Relaxed structures from a DFT study of SiH2CH3 adsorbed on Si-terminated tetragonal MoSi2(112) precovered with 3.6 (Cp) per nm²

They can include metastable forms and reference structures, such as a clean host or a free molecule. Learned potentials proposed many of the starting structures, and made any amorphous part.

A slab (C31H35Mo32Si81), relaxed in rev-vdW-DF2 with the first 64 atoms held:
179
Lattice="12.8556 0 0 -0.0108 12.8556 0 0 0 27.5" pbc="T T F"
Si 0.033 0.033 6
Si 6.461 0.033 6
Si 3.244 3.247 6
Si 9.672 3.247 6
Si 0.028 6.461 6
Si 6.456 6.461 6
Si 3.239 9.675 6
Si 9.667 9.675 6
Si 4.03 0.817 6.673
Si 10.458 0.817 6.673
Si 0.814 4.031 6.673
Si 7.242 4.031 6.673
Si 4.025 7.245 6.673
Si 10.453 7.245 6.673
Si 0.808 10.459 6.673
Si 7.236 10.459 6.673
Mo 1.63 1.631 7.321
Mo 8.058 1.631 7.321
Mo 4.841 4.845 7.321
Mo 11.269 4.845 7.321
Mo 1.624 8.059 7.321
Mo 8.052 8.059 7.321
Mo 4.836 11.273 7.321
Mo 11.263 11.273 7.321
Si 5.657 2.445 7.968
Si 12.085 2.445 7.968
Si 2.44 5.659 7.968
Si 8.868 5.659 7.968
Si 5.652 8.873 7.968
Si 12.079 8.873 7.968
Si 2.435 12.087 7.968
Si 8.863 12.087 7.968
Si 0.015 0.015 8.641
Si 6.443 0.015 8.641
Si 3.226 3.229 8.641
Si 9.654 3.229 8.641
Si 0.01 6.443 8.641
Si 6.438 6.443 8.641
Si 3.221 9.657 8.641
Si 9.649 9.657 8.641
Mo 4.042 0.829 9.289
Mo 10.47 0.829 9.289
Mo 0.826 4.043 9.289
Mo 7.253 4.043 9.289
Mo 4.037 7.257 9.289
Mo 10.465 7.257 9.289
Mo 0.82 10.471 9.289
Mo 7.248 10.471 9.289
Si 1.642 1.643 9.937
Si 8.069 1.643 9.937
Si 4.853 4.857 9.937
Si 11.281 4.857 9.937
Si 1.636 8.071 9.937
Si 8.064 8.071 9.937
Si 4.847 11.285 9.937
Si 11.275 11.285 9.937
Si 5.639 2.427 10.609
Si 12.066 2.427 10.609
Si 2.422 5.641 10.609
Si 8.85 5.641 10.609
Si 5.633 8.855 10.609
Si 12.061 8.855 10.609
Si 2.417 12.069 10.609
Si 8.845 12.069 10.609
Mo 6.434 6.444 11.235
Mo 3.222 9.661 11.246
Mo 0.015 0.013 11.262
Mo 6.44 0.011 11.254
Mo 3.223 3.232 11.258
Mo 9.648 3.226 11.255
Mo 0.018 6.438 11.259
Mo 9.648 9.651 11.251
Si 4.023 7.232 11.836
Si 4.028 0.813 11.869
Si 10.457 0.805 11.874
Si 0.8 4.029 11.872
Si 7.237 4.027 11.886
Si 10.446 7.24 11.868
Si 0.802 10.46 11.869
Si 7.221 10.46 11.868
Si 4.853 4.842 12.74
Si 1.616 8.08 12.739
Si 8.07 8.058 12.749
Si 1.632 1.624 12.764
Si 8.061 1.628 12.755
Si 11.283 4.84 12.776
Si 4.854 11.274 12.772
Si 11.267 11.285 12.768
Mo 5.629 2.419 13.143
Mo 12.052 2.411 13.136
Mo 8.843 5.635 13.116
Mo 5.615 8.826 13.138
Mo 12.054 8.845 13.129
Mo 8.831 12.048 13.121
Mo 2.415 12.062 13.134
Mo 2.404 5.626 13.165
Si 3.277 3.222 13.845
Si 9.65 3.29 13.847
Si 6.482 6.463 13.813
Si 3.223 9.721 13.843
Si 9.729 9.664 13.842
Si 0.026 0.046 13.873
Si 6.503 0.029 13.856
Si 0.047 6.451 13.855
Si 3.913 7.274 14.275
Si 4.09 0.693 14.466
Si 10.266 0.908 14.472
Si 0.914 3.817 14.474
Si 7.097 4.092 14.516
Si 10.52 7.093 14.474
Si 7.389 10.186 14.452
Si 0.76 10.46 14.463
H 1.363 7.981 16.236
H 8.864 0.279 16.299
C 4.001 0.74 16.405
C 9.868 0.737 16.388
C 0.707 3.896 16.389
H 12.541 4.324 16.412
C 10.214 7.115 16.398
H 9.124 7.305 16.409
C 0.737 10.171 16.389
C 7.122 10.236 16.368
H 6.628 11.229 16.38
H 5.245 8.953 16.52
H 12.516 10 16.542
H 2.908 0.789 16.558
H 4.374 4.987 16.575
H 0.177 1.697 16.65
H 10.232 4.843 16.655
C 1.541 8.954 16.693
H 4.325 11.361 16.66
H 11.137 11.73 16.728
Si 6.892 4.758 16.793
H 5.194 6.549 16.804
H 4.514 2.894 16.896
C 6.225 9.193 16.931
C 4.634 12.368 16.929
C 4.749 1.845 17.047
C 0.764 2.542 17.001
H 9.178 2.81 17.021
H 1.862 5.759 17.018
H 7.891 5.832 17.044
C 10.613 5.808 16.987
C 5.184 5.494 17.116
H 10.857 9.18 17.055
C 10.848 12.72 17.076
C 9.841 1.969 17.213
C 1.662 4.701 17.187
C 10.979 8.108 17.181
H 9.145 10.899 17.179
C 8.299 10.223 17.269
C 1.298 11.211 17.285
H 0.936 12.237 17.325
C 2.462 9.267 17.649
H 7.198 3.677 17.776
C 5.636 12.728 17.786
C 5.713 1.316 17.855
C 1.641 2.57 18.042
C 11.527 6.035 17.974
C 6.821 8.641 18.024
C 2.299 10.66 18.026
C 11.757 7.463 18.093
H 3.198 8.586 18.079
C 11.342 0.524 18.166
C 2.197 3.908 18.157
H 4.954 5.457 18.193
C 8.106 9.283 18.236
C 10.709 1.83 18.252
H 6.287 12.05 18.34
H 6.429 1.871 18.457
H 12.026 5.275 18.575
H 1.906 1.731 18.687
H 6.41 7.851 18.651
H 12.443 7.931 18.799
H 2.904 11.176 18.771
H 12.094 0.149 18.86
H 2.93 4.21 18.904
H 10.91 2.571 19.025
H 8.802 9.037 19.038

A slab (C31H35Mo32Si81), relaxed in rev-vdW-DF2 with the first 64 atoms held:
179
Lattice="12.8556 0 0 -0.0108 12.8556 0 0 0 27.5" pbc="T T F"
Si 0.033 0.033 6
Si 6.461 0.033 6
Si 3.244 3.247 6
Si 9.672 3.247 6
Si 0.028 6.461 6
Si 6.456 6.461 6
Si 3.239 9.675 6
Si 9.667 9.675 6
Si 4.03 0.817 6.673
Si 10.458 0.817 6.673
Si 0.814 4.031 6.673
Si 7.242 4.031 6.673
Si 4.025 7.245 6.673
Si 10.453 7.245 6.673
Si 0.808 10.459 6.673
Si 7.236 10.459 6.673
Mo 1.63 1.631 7.321
Mo 8.058 1.631 7.321
Mo 4.841 4.845 7.321
Mo 11.269 4.845 7.321
Mo 1.624 8.059 7.321
Mo 8.052 8.059 7.321
Mo 4.836 11.273 7.321
Mo 11.263 11.273 7.321
Si 5.657 2.445 7.968
Si 12.085 2.445 7.968
Si 2.44 5.659 7.968
Si 8.868 5.659 7.968
Si 5.652 8.873 7.968
Si 12.079 8.873 7.968
Si 2.435 12.087 7.968
Si 8.863 12.087 7.968
Si 0.015 0.015 8.641
Si 6.443 0.015 8.641
Si 3.226 3.229 8.641
Si 9.654 3.229 8.641
Si 0.01 6.443 8.641
Si 6.438 6.443 8.641
Si 3.221 9.657 8.641
Si 9.649 9.657 8.641
Mo 4.042 0.829 9.289
Mo 10.47 0.829 9.289
Mo 0.826 4.043 9.289
Mo 7.253 4.043 9.289
Mo 4.037 7.257 9.289
Mo 10.465 7.257 9.289
Mo 0.82 10.471 9.289
Mo 7.248 10.471 9.289
Si 1.642 1.643 9.937
Si 8.069 1.643 9.937
Si 4.853 4.857 9.937
Si 11.281 4.857 9.937
Si 1.636 8.071 9.937
Si 8.064 8.071 9.937
Si 4.847 11.285 9.937
Si 11.275 11.285 9.937
Si 5.639 2.427 10.609
Si 12.066 2.427 10.609
Si 2.422 5.641 10.609
Si 8.85 5.641 10.609
Si 5.633 8.855 10.609
Si 12.061 8.855 10.609
Si 2.417 12.069 10.609
Si 8.845 12.069 10.609
Mo 6.444 0.009 11.244
Mo 9.659 3.223 11.249
Mo 0.018 0.01 11.267
Mo 3.229 3.238 11.256
Mo 0.018 6.439 11.265
Mo 6.432 6.46 11.277
Mo 3.239 9.653 11.259
Mo 9.643 9.653 11.265
Si 3.985 7.267 11.841
Si 7.216 10.474 11.833
Si 4.025 0.817 11.874
Si 10.459 0.82 11.87
Si 0.812 4.015 11.87
Si 7.249 4.019 11.869
Si 10.46 7.237 11.862
Si 0.811 10.447 11.866
Si 4.862 4.784 12.681
Si 11.283 4.841 12.738
Si 8.08 8.04 12.701
Si 4.839 11.299 12.734
Si 11.275 11.27 12.728
Si 1.633 1.63 12.786
Si 8.08 1.635 12.76
Si 1.621 8.05 12.788
Mo 5.642 2.41 13.125
Mo 12.06 2.418 13.144
Mo 8.855 5.621 13.119
Mo 12.058 8.841 13.134
Mo 2.416 12.062 13.136
Mo 8.845 12.054 13.126
Mo 2.394 5.603 13.165
Mo 5.608 8.845 13.238
Si 6.512 0.028 13.829
Si 3.279 3.195 13.848
Si 9.726 3.241 13.84
Si 3.201 9.697 13.824
Si 0.058 0.018 13.87
Si 0.029 6.441 13.873
Si 6.588 6.399 13.886
Si 9.761 9.634 13.865
Si 4.244 6.791 14.234
Si 7.46 10.247 14.309
Si 4.171 0.631 14.499
Si 10.506 0.655 14.464
Si 7.369 3.813 14.477
Si 0.833 3.929 14.5
Si 10.487 7.102 14.457
Si 0.82 10.372 14.47
Si 5.494 9.502 15.637
H 7.112 10.263 15.92
H 4.881 10.78 16.079
H 7.968 7.26 16.228
C 4.234 0.378 16.447
C 10.217 0.793 16.391
H 9.181 1.184 16.385
C 7.258 3.642 16.411
C 10.214 7.106 16.388
C 0.766 10.258 16.404
H 6.971 2.572 16.463
C 1.005 3.927 16.461
H 1.323 8.038 16.527
H 3.727 12.249 16.494
H 3.268 3.96 16.605
H 5.167 4.531 16.616
H 10.265 6.023 16.596
H 12.527 10.193 16.554
H 0.819 2.858 16.67
C 8.874 7.675 16.66
H 11.387 2.699 16.771
H 6.392 12.586 16.789
C 2.331 4.415 16.909
C 1.492 9.052 16.888
H 9.743 11.463 16.859
H 2.426 1.616 17.044
C 6.19 4.508 16.983
H 1.086 12.417 17.039
C 5.578 0.379 17.084
C 11.208 1.667 17.057
H 9.418 3.469 17.126
H 11.819 4.737 17.104
H 6.299 7.609 17.088
H 4.541 7.788 17.086
C 5.492 8.345 17.117
C 10.338 12.345 17.094
C 3.474 1.388 17.22
C 8.45 3.949 17.241
C 0.046 4.826 17.16
H 12.204 7.804 17.225
C 11.132 7.947 17.185
C 1.383 11.377 17.154
C 9.005 8.736 17.507
C 2.166 5.474 17.746
C 10.409 8.903 17.832
C 2.391 9.439 17.838
C 0.746 5.719 17.914
H 8.199 9.362 17.891
C 11.863 0.952 18.012
C 6.71 5.216 18.026
C 2.33 10.88 17.999
C 11.312 12.459 18.04
C 5.586 1.291 18.097
H 5.536 8.91 18.06
C 4.282 1.923 18.178
C 8.11 4.87 18.185
H 2.963 6.043 18.227
H 3.05 8.781 18.4
H 10.81 9.672 18.491
H 0.32 6.484 18.561
H 12.667 1.317 18.652
H 6.433 1.525 18.744
H 6.17 5.923 18.654
H 2.952 11.464 18.68
H 11.664 11.674 18.708
H 4.005 2.699 18.892
H 8.775 5.293 18.938

A slab (C31H35Mo32Si81), relaxed in rev-vdW-DF2 with the first 64 atoms held:
179
Lattice="12.8556 0 0 -0.0108 12.8556 0 0 0 27.5" pbc="T T F"
Si 0.033 0.033 6
Si 6.461 0.033 6
Si 3.244 3.247 6
Si 9.672 3.247 6
Si 0.028 6.461 6
Si 6.456 6.461 6
Si 3.239 9.675 6
Si 9.667 9.675 6
Si 4.03 0.817 6.673
Si 10.458 0.817 6.673
Si 0.814 4.031 6.673
Si 7.242 4.031 6.673
Si 4.025 7.245 6.673
Si 10.453 7.245 6.673
Si 0.808 10.459 6.673
Si 7.236 10.459 6.673
Mo 1.63 1.631 7.321
Mo 8.058 1.631 7.321
Mo 4.841 4.845 7.321
Mo 11.269 4.845 7.321
Mo 1.624 8.059 7.321
Mo 8.052 8.059 7.321
Mo 4.836 11.273 7.321
Mo 11.263 11.273 7.321
Si 5.657 2.445 7.968
Si 12.085 2.445 7.968
Si 2.44 5.659 7.968
Si 8.868 5.659 7.968
Si 5.652 8.873 7.968
Si 12.079 8.873 7.968
Si 2.435 12.087 7.968
Si 8.863 12.087 7.968
Si 0.015 0.015 8.641
Si 6.443 0.015 8.641
Si 3.226 3.229 8.641
Si 9.654 3.229 8.641
Si 0.01 6.443 8.641
Si 6.438 6.443 8.641
Si 3.221 9.657 8.641
Si 9.649 9.657 8.641
Mo 4.042 0.829 9.289
Mo 10.47 0.829 9.289
Mo 0.826 4.043 9.289
Mo 7.253 4.043 9.289
Mo 4.037 7.257 9.289
Mo 10.465 7.257 9.289
Mo 0.82 10.471 9.289
Mo 7.248 10.471 9.289
Si 1.642 1.643 9.937
Si 8.069 1.643 9.937
Si 4.853 4.857 9.937
Si 11.281 4.857 9.937
Si 1.636 8.071 9.937
Si 8.064 8.071 9.937
Si 4.847 11.285 9.937
Si 11.275 11.285 9.937
Si 5.639 2.427 10.609
Si 12.066 2.427 10.609
Si 2.422 5.641 10.609
Si 8.85 5.641 10.609
Si 5.633 8.855 10.609
Si 12.061 8.855 10.609
Si 2.417 12.069 10.609
Si 8.845 12.069 10.609
Mo 6.444 0.009 11.244
Mo 9.659 3.223 11.249
Mo 0.017 0.01 11.267
Mo 3.229 3.238 11.256
Mo 0.018 6.439 11.265
Mo 6.432 6.46 11.277
Mo 3.239 9.653 11.26
Mo 9.643 9.653 11.265
Si 3.984 7.267 11.841
Si 7.216 10.474 11.834
Si 4.024 0.817 11.874
Si 10.458 0.82 11.869
Si 0.812 4.015 11.87
Si 7.249 4.02 11.869
Si 10.46 7.237 11.862
Si 0.811 10.447 11.866
Si 4.863 4.784 12.682
Si 11.282 4.842 12.737
Si 8.079 8.041 12.701
Si 4.838 11.299 12.733
Si 11.274 11.271 12.727
Si 1.632 1.63 12.787
Si 8.08 1.636 12.759
Si 1.621 8.05 12.79
Mo 5.642 2.41 13.125
Mo 12.059 2.419 13.144
Mo 8.855 5.621 13.119
Mo 12.057 8.842 13.134
Mo 2.416 12.063 13.136
Mo 8.845 12.055 13.126
Mo 2.394 5.603 13.165
Mo 5.608 8.845 13.238
Si 6.51 0.028 13.829
Si 3.278 3.196 13.848
Si 9.725 3.242 13.839
Si 3.197 9.699 13.826
Si 0.055 0.02 13.87
Si 0.027 6.442 13.873
Si 6.588 6.4 13.887
Si 9.758 9.635 13.865
Si 4.245 6.79 14.235
Si 7.456 10.252 14.312
Si 4.166 0.638 14.499
Si 10.496 0.666 14.464
Si 7.367 3.814 14.476
Si 0.825 3.936 14.501
Si 10.482 7.105 14.457
Si 0.808 10.385 14.47
Si 5.483 9.506 15.633
H 7.112 10.271 15.919
H 4.878 10.79 16.072
H 7.966 7.273 16.234
C 4.227 0.384 16.447
C 10.2 0.812 16.389
H 9.162 1.199 16.375
C 7.247 3.644 16.409
C 10.211 7.11 16.389
C 0.755 10.271 16.405
H 6.978 2.569 16.46
C 0.995 3.933 16.463
H 1.337 8.058 16.531
H 3.722 12.254 16.492
H 3.257 3.951 16.606
H 5.139 4.496 16.575
H 10.258 6.027 16.597
H 12.517 10.193 16.553
H 0.801 2.865 16.672
C 8.875 7.686 16.662
H 11.359 2.725 16.764
H 6.386 12.594 16.788
C 2.323 4.414 16.909
C 1.495 9.074 16.891
H 9.733 11.483 16.866
H 2.416 1.617 17.047
C 6.156 4.492 16.96
H 1.049 12.434 17.038
C 5.57 0.385 17.085
C 11.183 1.694 17.055
H 11.814 4.757 17.106
H 6.306 7.638 17.103
H 4.545 7.791 17.096
C 5.488 8.362 17.122
C 10.323 12.368 17.099
C 3.465 1.39 17.223
H 9.398 3.51 17.157
C 0.042 4.839 17.16
H 12.207 7.803 17.214
C 11.135 7.95 17.179
C 1.358 11.399 17.155
C 8.421 3.976 17.254
C 9.013 8.751 17.503
C 2.166 5.476 17.744
C 10.419 8.914 17.823
C 2.389 9.473 17.841
C 0.748 5.731 17.912
H 8.212 9.383 17.887
C 11.836 0.987 18.017
C 6.647 5.215 18.006
C 2.31 10.914 18.001
C 11.292 12.492 18.049
C 5.577 1.294 18.101
H 5.523 8.937 18.06
C 4.271 1.923 18.183
C 8.051 4.895 18.188
H 2.967 6.042 18.221
H 3.056 8.824 18.404
H 10.826 9.684 18.475
H 6.085 5.915 18.623
H 0.327 6.5 18.557
H 12.636 1.359 18.659
H 6.422 1.526 18.749
H 2.925 11.505 18.681
H 11.644 11.712 18.724
H 3.993 2.695 18.899
H 8.697 5.334 18.949

A slab (C31H35Mo32Si81), relaxed in rev-vdW-DF2 with the first 64 atoms held:
179
Lattice="12.8556 0 0 -0.0108 12.8556 0 0 0 27.5" pbc="T T F"
Si 0.033 0.033 6
Si 6.461 0.033 6
Si 3.244 3.247 6
Si 9.672 3.247 6
Si 0.028 6.461 6
Si 6.456 6.461 6
Si 3.239 9.675 6
Si 9.667 9.675 6
Si 4.03 0.817 6.673
Si 10.458 0.817 6.673
Si 0.814 4.031 6.673
Si 7.242 4.031 6.673
Si 4.025 7.245 6.673
Si 10.453 7.245 6.673
Si 0.808 10.459 6.673
Si 7.236 10.459 6.673
Mo 1.63 1.631 7.321
Mo 8.058 1.631 7.321
Mo 4.841 4.845 7.321
Mo 11.269 4.845 7.321
Mo 1.624 8.059 7.321
Mo 8.052 8.059 7.321
Mo 4.836 11.273 7.321
Mo 11.263 11.273 7.321
Si 5.657 2.445 7.968
Si 12.085 2.445 7.968
Si 2.44 5.659 7.968
Si 8.868 5.659 7.968
Si 5.652 8.873 7.968
Si 12.079 8.873 7.968
Si 2.435 12.087 7.968
Si 8.863 12.087 7.968
Si 0.015 0.015 8.641
Si 6.443 0.015 8.641
Si 3.226 3.229 8.641
Si 9.654 3.229 8.641
Si 0.01 6.443 8.641
Si 6.438 6.443 8.641
Si 3.221 9.657 8.641
Si 9.649 9.657 8.641
Mo 4.042 0.829 9.289
Mo 10.47 0.829 9.289
Mo 0.826 4.043 9.289
Mo 7.253 4.043 9.289
Mo 4.037 7.257 9.289
Mo 10.465 7.257 9.289
Mo 0.82 10.471 9.289
Mo 7.248 10.471 9.289
Si 1.642 1.643 9.937
Si 8.069 1.643 9.937
Si 4.853 4.857 9.937
Si 11.281 4.857 9.937
Si 1.636 8.071 9.937
Si 8.064 8.071 9.937
Si 4.847 11.285 9.937
Si 11.275 11.285 9.937
Si 5.639 2.427 10.609
Si 12.066 2.427 10.609
Si 2.422 5.641 10.609
Si 8.85 5.641 10.609
Si 5.633 8.855 10.609
Si 12.061 8.855 10.609
Si 2.417 12.069 10.609
Si 8.845 12.069 10.609
Mo 0.009 6.444 11.237
Mo 9.649 9.658 11.241
Mo 0.013 0.01 11.251
Mo 6.444 0.016 11.264
Mo 3.226 3.227 11.259
Mo 9.649 3.234 11.252
Mo 6.441 6.44 11.256
Mo 3.217 9.656 11.258
Si 10.449 7.237 11.841
Si 4.025 0.815 11.873
Si 10.459 0.804 11.888
Si 0.814 4.018 11.864
Si 7.242 4.025 11.864
Si 4.013 7.245 11.864
Si 0.794 10.46 11.867
Si 7.229 10.462 11.863
Si 4.835 4.843 12.745
Si 11.284 4.835 12.745
Si 8.049 8.073 12.729
Si 1.633 1.633 12.789
Si 8.055 1.639 12.754
Si 1.637 8.063 12.757
Si 4.838 11.281 12.767
Si 11.275 11.284 12.778
Mo 5.631 2.427 13.146
Mo 12.057 2.415 13.119
Mo 2.413 5.631 13.125
Mo 5.621 8.845 13.13
Mo 12.045 8.827 13.141
Mo 2.41 12.057 13.131
Mo 8.829 12.062 13.143
Mo 8.832 5.627 13.169
Si 0.041 0.04 13.845
Si 0.052 6.459 13.815
Si 6.436 6.467 13.835
Si 9.672 9.704 13.828
Si 6.471 0.039 13.875
Si 3.234 3.264 13.861
Si 9.671 3.256 13.86
Si 3.263 9.673 13.853
Si 10.394 7.24 14.296
Si 4.009 0.778 14.464
Si 10.345 0.861 14.497
Si 7.147 4.042 14.472
Si 0.682 4.088 14.466
Si 4.016 7.168 14.463
Si 0.854 10.34 14.462
Si 7.27 10.331 14.453
H 7.318 7.865 16.187
H 12.163 3.481 16.313
H 12.251 10.438 16.31
C 3.892 0.706 16.421
H 8.181 1.893 16.433
C 0.269 4.016 16.385
C 7.341 3.999 16.446
C 3.764 7.148 16.384
H 2.664 7.259 16.406
C 7.394 10.112 16.397
C 0.486 10.267 16.373
H 2.8 0.629 16.547
C 8.356 2.947 16.643
H 3.867 4.892 16.615
H 0.426 8.004 16.63
C 7.874 8.721 16.552
H 4.367 11.352 16.578
H 11.383 11.949 16.608
H 6.363 10.303 16.724
Si 11.023 0.517 16.768
H 6.314 3.786 16.764
H 12.301 6.096 16.798
H 12.3 1.279 16.937
H 1.614 2.265 16.939
C 7.983 5.229 16.929
C 4.621 12.364 16.886
H 4.213 2.867 17.038
C 4.214 5.86 16.971
H 7.482 6.187 16.991
C 0.796 8.956 17.003
H 4.329 9.247 17.043
C 8.454 10.932 17.01
C 4.536 1.833 17.13
C 9.504 3.542 17.11
C 0.161 5.323 17.076
H 8.41 12.015 17.072
H 1.134 12.33 17.072
C 1.304 3.283 17.156
C 4.46 8.177 17.189
C 9.1 8.738 17.154
C 1.186 11.255 17.226
H 10.445 3.05 17.342
C 9.273 4.95 17.287
H 9.719 7.871 17.382
C 9.46 10.11 17.438
H 10.014 5.654 17.663
C 5.606 12.764 17.743
C 5.557 1.349 17.893
H 10.392 10.416 17.91
C 5.062 6.121 18.004
C 1.056 5.356 18.102
C 5.219 7.561 18.136
C 1.593 9.171 18.085
C 1.767 4.09 18.151
C 1.847 10.595 18.217
H 6.321 12.117 18.249
H 8.993 0.878 18.306
C 10.064 0.667 18.405
H 6.232 1.938 18.514
H 5.556 5.382 18.635
H 2.006 8.408 18.744
H 1.216 6.186 18.789
H 2.545 3.84 18.871
H 5.857 8.054 18.871
H 10.503 1.47 19.012
H 2.469 11.052 18.987
H 10.166 12.577 18.956

A slab (C30H30Mo32Si80), relaxed in rev-vdW-DF2 with the first 64 atoms held:
172
Lattice="12.8556 0 0 -0.0108 12.8556 0 0 0 27.5" pbc="T T F"
Si 0.033 0.033 6
Si 6.461 0.033 6
Si 3.244 3.247 6
Si 9.672 3.247 6
Si 0.028 6.461 6
Si 6.456 6.461 6
Si 3.239 9.675 6
Si 9.667 9.675 6
Si 4.03 0.817 6.673
Si 10.458 0.817 6.673
Si 0.814 4.031 6.673
Si 7.242 4.031 6.673
Si 4.025 7.245 6.673
Si 10.453 7.245 6.673
Si 0.808 10.459 6.673
Si 7.236 10.459 6.673
Mo 1.63 1.631 7.321
Mo 8.058 1.631 7.321
Mo 4.841 4.845 7.321
Mo 11.269 4.845 7.321
Mo 1.624 8.059 7.321
Mo 8.052 8.059 7.321
Mo 4.836 11.273 7.321
Mo 11.263 11.273 7.321
Si 5.657 2.445 7.968
Si 12.085 2.445 7.968
Si 2.44 5.659 7.968
Si 8.868 5.659 7.968
Si 5.652 8.873 7.968
Si 12.079 8.873 7.968
Si 2.435 12.087 7.968
Si 8.863 12.087 7.968
Si 0.015 0.015 8.641
Si 6.443 0.015 8.641
Si 3.226 3.229 8.641
Si 9.654 3.229 8.641
Si 0.01 6.443 8.641
Si 6.438 6.443 8.641
Si 3.221 9.657 8.641
Si 9.649 9.657 8.641
Mo 4.042 0.829 9.289
Mo 10.47 0.829 9.289
Mo 0.826 4.043 9.289
Mo 7.253 4.043 9.289
Mo 4.037 7.257 9.289
Mo 10.465 7.257 9.289
Mo 0.82 10.471 9.289
Mo 7.248 10.471 9.289
Si 1.642 1.643 9.937
Si 8.069 1.643 9.937
Si 4.853 4.857 9.937
Si 11.281 4.857 9.937
Si 1.636 8.071 9.937
Si 8.064 8.071 9.937
Si 4.847 11.285 9.937
Si 11.275 11.285 9.937
Si 5.639 2.427 10.609
Si 12.066 2.427 10.609
Si 2.422 5.641 10.609
Si 8.85 5.641 10.609
Si 5.633 8.855 10.609
Si 12.061 8.855 10.609
Si 2.417 12.069 10.609
Si 8.845 12.069 10.609
Mo 6.448 0.011 11.23
Mo 6.435 6.452 11.249
Mo 3.23 9.655 11.25
Mo 9.651 9.66 11.242
Mo 0.013 0.011 11.272
Mo 3.225 3.234 11.256
Mo 9.653 3.226 11.254
Mo 0.015 6.441 11.263
Si 4.02 7.243 11.839
Si 7.228 10.457 11.839
Si 4.016 0.817 11.869
Si 10.457 0.817 11.866
Si 0.811 4.026 11.87
Si 7.233 4.023 11.86
Si 10.454 7.233 11.86
Si 0.804 10.455 11.868
Si 8.074 1.643 12.748
Si 8.072 8.054 12.732
Si 4.837 11.287 12.741
Si 11.271 11.27 12.749
Si 1.627 1.627 12.791
Si 4.859 4.834 12.764
Si 11.275 4.848 12.775
Si 1.621 8.068 12.762
Mo 5.636 2.408 13.122
Mo 12.056 2.424 13.14
Mo 8.837 5.628 13.12
Mo 12.047 8.843 13.133
Mo 8.829 12.046 13.15
Mo 2.409 12.054 13.141
Mo 2.408 5.628 13.17
Mo 5.614 8.832 13.189
Si 6.5 0.049 13.797
Si 3.276 3.204 13.845
Si 9.688 3.26 13.844
Si 6.496 6.416 13.844
Si 3.236 9.684 13.844
Si 9.707 9.654 13.833
Si 0.048 0.018 13.884
Si 0.011 6.457 13.868
Si 4.022 7.141 14.297
Si 7.283 10.366 14.297
Si 4.194 0.554 14.488
Si 10.453 0.752 14.45
Si 0.85 3.932 14.488
Si 7.26 3.936 14.459
Si 10.361 7.227 14.46
Si 0.84 10.332 14.468
H 7.782 7.645 16.149
H 1.253 7.826 16.191
H 4.902 4.785 16.26
C 4.36 0.18 16.408
C 10.133 0.829 16.383
H 9.056 1.082 16.394
C 6.972 3.823 16.39
C 0.92 3.87 16.448
C 10.02 7.243 16.386
C 0.847 10.069 16.412
H 3.914 12.021 16.388
H 6.669 2.765 16.484
H 0.621 2.82 16.621
H 9.962 6.164 16.606
C 8.729 7.957 16.586
C 1.566 8.783 16.607
H 12.621 10.059 16.624
C 5.891 4.792 16.716
H 9.988 11.434 16.696
H 6.537 12.438 16.676
H 3.163 3.675 16.755
H 11.043 2.854 16.863
H 11.785 4.895 16.927
C 5.721 0.217 16.996
C 2.255 4.226 16.982
C 10.472 12.369 16.97
H 2.53 1.362 17.076
C 11.033 1.786 17.058
C 0.008 4.866 17.073
C 3.587 1.146 17.226
C 10.985 8.007 17.207
C 1.651 11.053 17.162
H 1.397 12.107 17.247
H 9.04 3.687 17.336
C 8.092 4.219 17.274
H 12.036 7.757 17.296
C 2.689 9.019 17.35
C 8.94 9.026 17.409
H 3.438 8.276 17.627
C 6.359 5.67 17.652
H 8.185 9.743 17.732
C 2.736 10.422 17.704
C 2.14 5.31 17.797
C 10.338 9.053 17.797
C 11.855 1.099 17.904
C 0.745 5.7 17.863
C 11.499 12.546 17.852
C 5.736 1.12 18.019
C 7.717 5.306 18.007
H 5.811 6.516 18.069
C 4.416 1.709 18.151
H 2.955 5.803 18.326
H 3.518 10.89 18.303
H 12.003 11.768 18.422
H 12.644 1.527 18.523
H 0.363 6.521 18.467
H 10.786 9.793 18.458
H 6.593 1.367 18.646
H 8.332 5.835 18.735
H 4.145 2.481 18.871
